DFT results

monoclinic HfS3 (P21/m), +3% uniaxial strain along [100] / HSE06+D3 / mean atomic volume: 21 Å3/atom